Calculated properties

glassy InGaZnO4, Zn atom (neighbours O at 1.89, 1.91 and 2.05 Å; H at 1.82 Å; nearest metal Zn at 3.17 Å; 1.82 Å from the defect) at an O vacancy with one H 2.7 Å away (charge 0; as H on metal; the missing O was bonded to 1 In, 1 Ga and 1 Zn; the metals nearest to the vacant site are In at 2.0 Å, Zn at 2.1 Å, Zn at 2.3 Å, Zn at 3.1 Å and In at 3.2 Å) by LAK on r²SCAN geometries (remark: not checked against measurements; a learned potential made the glass; the structure isn't a minimum in HSE06; it may ionize in a larger cell; the isotropic part lacks core polarization; this form is never the stable one in HSE06) => zinc-67 isotropic hyperfine constant 8.9 MHz, smallest-magnitude principal value of the ⁶⁷Zn hyperfine tensor 6.4 MHz, ⁶⁷Zn hyperfine tensor eigenvalue of second-largest magnitude 7.2 MHz, zinc-67 principal hyperfine parameter A of largest magnitude 13.0 MHz
amorphous oxide with a metal composition of In:Ga:Zn = 1:1:2, Zn atom (neighbours O at 1.86, 1.87 and 1.97 Å; nearest metal Ga at 2.89 Å; 2.34 Å from the defect) at an O vacancy (charge +1; the missing O was bonded to 2 Ga and 1 Zn; nearest metals Ga at 1.9 Å, Zn at 2.3 Å, Ga at 2.4 Å, Zn at 3.1 Å and Ga at 3.5 Å) by HSE06 on r²SCAN geometries (remark: not checked against measurements; a learned potential made the glass; the isotropic part lacks core polarization; this form is never the stable one in HSE06) => zinc-67 isotropic hyperfine constant 45.2 MHz, smallest-magnitude principal value of the ⁶⁷Zn hyperfine tensor 35.5 MHz, ⁶⁷Zn hyperfine tensor eigenvalue of second-largest magnitude 42.1 MHz, zinc-67 principal hyperfine parameter A of largest magnitude 58.0 MHz
amorphous In-Ga-Zn oxide (In:Ga:Zn = 1:3:6), Zn atom (neighbours O at 1.93, 1.98 and 2.04 Å; nearest metal Zn at 2.80 Å; 1.58 Å from the defect) at an O vacancy with one H 2.4 Å away (charge 0; as H on metal; the missing O was bonded to 1 Ga and 2 Zn; the metals nearest to the vacant site are Zn at 1.6 Å, Ga at 1.8 Å, Ga at 2.7 Å, Zn at 2.9 Å and Zn at 3.4 Å) by r2SCAN (remark: not checked against measurements; a learned potential made the glass; the isotropic part lacks core polarization; this form is never the stable one in HSE06) => zinc-67 isotropic hyperfine constant 305 MHz, smallest-magnitude principal value of the ⁶⁷Zn hyperfine tensor 295 MHz, ⁶⁷Zn hyperfine tensor eigenvalue of second-largest magnitude 295 MHz, zinc-67 principal hyperfine parameter A of largest magnitude 325 MHz
amorphous oxide with a metal composition of In:Ga:Zn = 1:4:1, Zn atom (neighbours O at 1.90, 1.95, 1.97 and 2.16 Å; nearest metal Ga at 2.71 Å; 4.21 Å from the defect) at an O vacancy holding one H (charge 0; as H on metal; the missing O was bonded to 3 Ga and 1 Zn; nearest metals Ga at 1.7 Å, Ga at 1.9 Å, Ga at 2.5 Å, Zn at 2.7 Å and Ga at 3.6 Å) by LAK on r²SCAN geometries (remark: not checked against measurements; a learned potential made the glass; it may ionize in a larger cell; the isotropic part lacks core polarization; this form is never the stable one in HSE06) => zinc-67 isotropic hyperfine constant 6.7 MHz, smallest-magnitude principal value of the ⁶⁷Zn hyperfine tensor 2.8 MHz, ⁶⁷Zn hyperfine tensor eigenvalue of second-largest magnitude 4.7 MHz, zinc-67 principal hyperfine parameter A of largest magnitude 12.7 MHz